Task: estimate the DFT-HSE06 result for SrRuF6 (R-3m).
Answer: calculated band gap 2.47 eV

Task: estimate the DFT-r2SCAN result for Sr2Cu3GaAl4 (#115).
Answer: average Bader charge of Sr 1.33 e, average Bader charge of Cu -1.58 e, average Bader charge of Ga -1.27 e and average Bader charge of Al 0.84 e

Q: What does DFT-r2SCAN give for cesium nitrite (CsNO2) (#152)?
A: The K/μ is 2.38, the longitudinal wave speed c_L is 2.78 km s⁻¹, the transverse sound velocity is 1.44 km s⁻¹, the v_m is 1.62 km s⁻¹, the T_D is 177 K and the lower limit of lattice thermal conductivity is 0.43 W m⁻¹ K⁻¹.

Q: What does DFT-r2SCAN give for Mg2In3Sn4 (C2/m)?
A: The shear modulus μ is 11.3 GPa, the modulus of elasticity is 30.3 GPa, the Poisson ratio is 0.34, the mass density is 6.00 g cm⁻³, the bulk modulus under hydrostatic loading is 26.7 GPa and the universal anisotropy is 9.4.

Task: estimate the r²SCAN+U result for V2OF4 (#15).
Answer: mean atoms-in-molecules (AIM) basin volume for V 8.3 Å^3, mean atoms-in-molecules (AIM) basin volume for O 14.6 Å^3 and mean atoms-in-molecules (AIM) basin volume for F 12.7 Å^3

Q: What does DFT-r2SCAN give for Cu2AuZn8 (Imm2)?
A: The DOS at E_F with SOC is 0.22 per eV per atom.

Task: estimate the DFT-r2SCAN result for Pd8AuAl2 (Immm).
Answer: reflectivity (450 nm) 58 %, reflectivity (550 nm) 61 %, reflectivity (633 nm) 63 % and reflectivity (650 nm) 63 %

Task: estimate the DFT-r2SCAN result for Pt7Ge (#225).
Answer: V/N 15.3 Å³ per atom

Q: What does DFT-r2SCAN give for BaSrIn (#107)?
A: The reflectivity (450 nm) is 41 %, the reflectivity (550 nm) is 51 %, the reflectivity (633 nm) is 57 % and the reflectivity (650 nm) is 58 %.

Q: What does r²SCAN+SOC give for RbNa(BH4)2 (#156)?
A: The SOC-induced valence-band spin splitting is 0.00 meV and the spin splitting Δ_CB is 0.00 meV.

Q: What does r²SCAN+rVV10 give for Na2Ag2ThTe4 (C2/m)?
A: The 4d orbital population per Ag atom (occupied states) is 9.9, the mean energy of the filled silver 4d states measured from the valence band edge is -4.31 eV, the 6d orbital population per Th atom (occupied states) is 2.5, the 5f orbital population per Th atom (occupied states) is 0.6, the mean energy of the filled thorium 5f states measured from the valence band edge is -1.46 eV and the 5s orbital population per Te atom (occupied states) is 1.8.

Q: What does DFT-r2SCAN give for GdIn (#123)?
A: The interband ε_2 at 0.5 eV is 39, the interband ε_2 at 0.75 eV is 31, the interband ε_2 at 1 eV is 27, the interband ε_2 at 1.25 eV is 18, the interband ε_2 at 1.5 eV is 17 and the interband ε_2 at 2 eV is 19.

Q: What does DFT-r2SCAN give for Y4Cu6MnS10 (P-1)?
A: The K/μ is 2.24, the longitudinal wave speed c_L is 5.38 km s⁻¹, the transverse sound velocity is 2.85 km s⁻¹, the v_m is 3.18 km s⁻¹, the T_D is 363 K and the lower limit of lattice thermal conductivity is 0.90 W m⁻¹ K⁻¹.

Task: estimate the r²SCAN+rVV10 result for K2TeCl5 (#63).
Answer: DOS at E_F with SOC 0.08 per eV per atom

Task: estimate the DFT-r2SCAN result for MnPt5Ga (#123).
Answer: 3d orbital population per Mn atom (occupied states) 5.5, centre of gravity of the occupied Mn 3d states with respect to the Fermi energy -2.75 eV, 5d orbital population per Pt atom (occupied states) 9.0, centre of gravity of the occupied Pt 5d states with respect to the Fermi energy -3.10 eV, 4s orbital population per Ga atom (occupied states) 1.2 and centre of gravity of the occupied Ga 4s states with respect to the Fermi energy -7.26 eV

Q: What does r²SCAN+rVV10 give for LiAgCaI4 (#74)?
A: The mean atoms-in-molecules (AIM) basin volume for Li is 4.3 Å^3, the mean atoms-in-molecules (AIM) basin volume for Ag is 25.8 Å^3, the mean atoms-in-molecules (AIM) basin volume for Ca is 14.5 Å^3 and the mean atoms-in-molecules (AIM) basin volume for I is 49.4 Å^3.